rhombohedral La2GeI2 (R-3m) by r2SCAN+rVV10 → density 5.34 g/cm³, energy above competing phases -18 meV/atom, cohesive energy 4.56 eV/atom
YNb6Sn6 (P6/mmm) by DFT (r2SCAN) → density 8.11 g/cm³, energy above competing phases -21 meV/atom, cohesive energy 5.15 eV/atom, states at Fermi level 0.17 per eV per atom
rhombohedral LiTlO2 (R-3m) by r2SCAN+rVV10 → density 8.62 g/cm³, energy above competing phases 32 meV/atom, cohesive energy 3.70 eV/atom
Th4CuAl7 (Fmm2) by DFT (r2SCAN) → density 7.06 g/cm³, energy above competing phases 12 meV/atom, cohesive energy 4.86 eV/atom, states at Fermi level 0.41 per eV per atom
tetragonal Al4GeAs2I2 (I-4m2) by r2SCAN+rVV10 → density 3.89 g/cm³, energy above competing phases 87 meV/atom, cohesive energy 3.52 eV/atom
Ti2WAl2C4 (P-6m2) by DFT (r2SCAN) → density 6.38 g/cm³, energy above competing phases 48 meV/atom, cohesive energy 6.62 eV/atom, states at Fermi level 0.08 per eV per atom
orthorhombic Ti5AlGe2 (Cmcm) by DFT (r2SCAN) → density 5.23 g/cm³, energy above competing phases 16 meV/atom, cohesive energy 4.95 eV/atom, states at Fermi level 0.60 per eV per atom
Ni2In2Ga (P-3m1) by DFT (r2SCAN) → density 8.56 g/cm³, energy above competing phases 8 meV/atom, cohesive energy 3.67 eV/atom, states at Fermi level 0.28 per eV per atom
tetragonal BaEuO2 (P4/nmm) by DFT (r2SCAN) → density 7.11 g/cm³, energy above competing phases 48 meV/atom, cohesive energy 5.32 eV/atom, states at Fermi level 0.42 per eV per atom
orthorhombic Tl2CdCl4 (Cmce) by r2SCAN+rVV10 → density 5.34 g/cm³, energy above competing phases 39 meV/atom, cohesive energy 2.91 eV/atom
Na16W5Mo3O32 (P-43m) by DFT (r2SCAN) → density 4.63 g/cm³, energy above competing phases 0 meV/atom, cohesive energy 5.25 eV/atom
PbMnO3 (Pm-3m) by r2SCAN+U → density 9.01 g/cm³, states at Fermi level 0.335 per eV per atom
MnP-type VAs (Pnma), spin polarization neglected by DFT (r2SCAN) → density 6.90 g/cm³, cohesive energy 4.34 eV/atom, states at Fermi level 0.407 per eV per atom [observed: VAs (Pnma): density = 6.28 g/cm³]
tetragonal Rb4ThO4 (P-421c) by DFT (r2SCAN) → density 4.94 g/cm³, energy above competing phases 83 meV/atom, cohesive energy 4.36 eV/atom
BaAg5 (P6/mmm) by DFT (PBE) → density 8.01 g/cm³, energy above competing phases -19 meV/atom, cohesive energy 2.60 eV/atom, states at Fermi level 0.58 per eV per atom
hexagonal OsRh2Ir2 (P63/mmc) by DFT (r2SCAN) → density 18.51 g/cm³, energy above competing phases 18 meV/atom, cohesive energy 6.65 eV/atom, states at Fermi level 0.94 per eV per atom
BaCu4S3 (Cmcm) by DFT (r2SCAN) → density 5.57 g/cm³, energy above competing phases 52 meV/atom, cohesive energy 4.06 eV/atom
CsGaSe2-mC16 (C2/c) by r2SCAN+rVV10 → density 4.50 g/cm³, energy above competing phases 24 meV/atom, cohesive energy 3.46 eV/atom
orthorhombic Pt3B (Cmcm), spin polarization neglected by r2SCAN+rVV10 → density 18.37 g/cm³, cohesive energy 6.37 eV/atom, states at Fermi level 0.348 per eV per atom
Ca2Pd2Cd (P4/mbm), no spin by r2SCAN+rVV10 → density 6.10 g/cm³, cohesive energy 3.54 eV/atom, states at Fermi level 0.398 per eV per atom
orthorhombic PbHgF4 (Fddd) by DFT (r2SCAN) → density 8.52 g/cm³, energy above competing phases -2 meV/atom, cohesive energy 3.22 eV/atom
hexagonal AcS (P63/mmc) by r2SCAN+rVV10 → density 7.48 g/cm³, energy above competing phases 30 meV/atom, cohesive energy 5.76 eV/atom, states at Fermi level 0.07 per eV per atom
rhombohedral Tl3AsS3 (R3m) by r2SCAN+rVV10 → density 7.05 g/cm³, energy above competing phases -26 meV/atom, cohesive energy 3.16 eV/atom [observed: density = 7.1 g/cm³ (ellisite, synthetic)]
cubic Pr3Mg2Pd6 (Im-3m) by DFT (r2SCAN) → density 7.97 g/cm³, energy above competing phases 36 meV/atom, states at Fermi level 0.49 per eV per atom
half-Heusler TiFeSb by DFT (r2SCAN) → density 6.94 g/cm³, energy above competing phases 22 meV/atom, cohesive energy 4.32 eV/atom, states at Fermi level 0.40 per eV per atom
hexagonal Ru2Ir2B (P63/mmc) by DFT (r2SCAN) → density 15.98 g/cm³, energy above competing phases 53 meV/atom, cohesive energy 6.72 eV/atom, states at Fermi level 0.77 per eV per atom
orthorhombic Y2NiIn (Pmc21) by DFT (r2SCAN) → density 6.06 g/cm³, energy above competing phases 76 meV/atom, cohesive energy 4.28 eV/atom, states at Fermi level 0.43 per eV per atom
tetragonal Ruddlesden-Popper Sr3Hf2O7 (I4/mmm) by DFT (r2SCAN) → density 6.89 g/cm³, energy above competing phases 27 meV/atom, cohesive energy 6.68 eV/atom
tetragonal Ni3Pt2Be2 (I4/mmm) by DFT (PBE) → density 12.36 g/cm³, cohesive energy 4.96 eV/atom, states at Fermi level 0.93 per eV per atom
orthorhombic LiNdO2 (Pnma) by DFT (r2SCAN) → density 5.47 g/cm³, energy above competing phases 27 meV/atom
Föppl-structure Li2O2 by DFT (r2SCAN) → density 2.39 g/cm³, energy above competing phases -34 meV/atom, cohesive energy 3.74 eV/atom [observed: density = 2.3 g/cm³]
tetragonal Pd5SbP (P4/mmm) by BEEF-vdW → density 9.83 g/cm³, states at Fermi level 0.66 per eV per atom